Simulation summary

Within PBEsol, Al2PAs [R3m] (+0.75% biaxial strain in the (11-20) plane) is found to have a lowest optical phonon at the zone centre (negative if imaginary) of 86.78 cm⁻¹.